Computed values

r²SCAN+rVV10 run on monoclinic boron carbide (010)/orthorhombic silicon diselenide (100) interface finished: separation work = 0.69 J/m2, interfacial dipole energy = 0.59 eV
r²SCAN+rVV10 run on cubic ruthenium monosilicide (100)/rhombohedral Ga3PO7(11-20) interface finished: separation work = 1.91 J/m2, interfacial dipole energy = -0.54 eV
r²SCAN+rVV10 run on rhombohedral nickel(II) sulfide (11-20)/orthorhombic magnesium silicon nitride (010) interface (remark: this method failed a lab check: work of separation) finished: separation work = 1.15 J/m2
r²SCAN+rVV10 run on aluminum(111)/aluminum phosphate (10−12) interface (remark: this method failed its lab check) finished: ideal work of separation (W_sep) = 0.63 J/m2, work of adhesion (capped at twice the metal surface energy) = 0.63 J/m2, equilibrium wetting angle θeq = 113 deg
r²SCAN+rVV10 run on Au(111) on LiTaO3(11−20) (lithium niobate structure) (remark: this method failed a lab check: a work of adhesion's change between two substrates) finished: ideal work of separation (W_sep) = 0.44 J/m2, work of adhesion (capped at twice the metal surface energy) = 0.44 J/m2, equilibrium wetting angle θeq = 130 deg
r²SCAN+rVV10 run on hexagonal praseodymium bromide (10-10)/cubic indium antimonide (111)A interface finished: separation work = 0.22 J/m2, shortest interatomic distance across the interface = 3.03 Å, interfacial dipole energy = -0.30 eV
r²SCAN+rVV10 run on orthorhombic Pd3S(001)/chalcopyrite CaGeN2(100) interface (remark: this method failed a lab check: work of separation) finished: separation work = 2.10 J/m2
r²SCAN+rVV10 run on monoclinic boron carbide (010)/hexagonal BaAgSb(10-12) interface finished: separation work = 1.54 J/m2, interfacial dipole energy = 1.34 eV
r²SCAN+rVV10 run on Au(111) on Si3N4(10−10) (α-silicon nitride structure) (remark: this method failed its lab check) finished: ideal work of separation (W_sep) = 1.13 J/m2, work of adhesion (capped at twice the metal surface energy) = 1.13 J/m2, equilibrium wetting angle θeq = 95 deg
r²SCAN+rVV10 run on perovskite lanthanum lutetium oxide (001)/cubic YAG(110) interface finished: separation work = 2.34 J/m2, interfacial dipole energy = -0.57 eV
r²SCAN+rVV10 run on rhombohedral Ba3Nb2O8(0001)/rhombohedral indium fluoride (01-12) interface finished: separation work = 0.56 J/m2, shortest interatomic distance across the interface = 2.09 Å, interfacial dipole energy = -2.38 eV
r²SCAN+rVV10 run on orthorhombic CaNb2O4(100)/tetragonal AlGaAs2(100) [zincblende (110)] interface finished: separation work = 0.80 J/m2, interfacial dipole energy = -0.61 eV
r²SCAN+rVV10 run on I-42d MgSiAs2(001) on F-43m GaAs(100), fit 2 finished: separation work = 2.11 J/m2, dipole at the interface = -0.16 eV
r²SCAN+rVV10 run on tin(100)/α-cristobalite-type silica(001) interface (remark: this method failed a lab check: a work of adhesion's change between two substrates) finished: ideal work of separation (W_sep) = 0.16 J/m2, work of adhesion (capped at twice the metal surface energy) = 0.16 J/m2, equilibrium wetting angle θeq = 137 deg [expt.: Sn on SiO2: work of adhesion 0.198 J/m² (1423 K, liquid metal, in high vacuum, sessile drop)]
r²SCAN+rVV10 run on tetragonal palladium(II) selenide (001)/cubic cesium chloride (100) interface finished: separation work = 0.33 J/m2
r²SCAN+rVV10 run on monoclinic Y2MoO6(100)/rhombohedral lanthanum aluminate (01-12) interface finished: separation work = 1.25 J/m2, interfacial dipole energy = 1.76 eV
r²SCAN+rVV10 run on antimony(0001)/rutile-type titanium dioxide (110) interface (remark: this method failed a lab check: a work of adhesion's change between two substrates) finished: ideal work of separation (W_sep) = 0.31 J/m2, work of adhesion (capped at twice the metal surface energy) = 0.31 J/m2, equilibrium wetting angle θeq = 89 deg